{"formula": "Mo2N (dimolybdenum nitride)", "sg": "I41/amd", "case": "freestanding 0.8-nm-diameter nanowire oriented along the [100] direction, Mo12N6 per period, 18 atoms in total", "xc": "PBEsol on rescaled r²SCAN geometries", "remark": "partly reconstructed from the ideal cut", "N(E_F) [states/(eV atom)]": 0.501}
{"formula": "PtSi (platinum monosilicide)", "sg": "Pnma", "case": "anti-site disordering, long-range order parameter S = 0.90, with 1 fully ordered and 0 fully disordered", "xc": "DFT-PBEsol", "remark": "the perfect host distorts too", "N(E_F) [states/(eV atom)]": 0.26, "ΔE per atom with respect to the ideal crystal [eV per atom]": 0.083}
{"formula": "a-Mo65C35", "case": "liquid-quenched", "xc": "r²SCAN on PBEsol geometries", "remark": "some light atoms bonded to each other; a learned potential made the glass", "DOS at the Fermi level [states/(eV atom)]": 0.52}
{"formula": "Ru (elemental ruthenium)", "sg": "P63/mmc", "case": "freestanding 1.35-nm-thick (11-20)-oriented thin film, number of atomic layers N = 10", "xc": "DFT-r2SCAN", "remark": "magnetic here, unlike the bulk, perhaps spuriously; functionals differ widely on its moments", "N(E_F) [states/(eV atom)]": 0.934}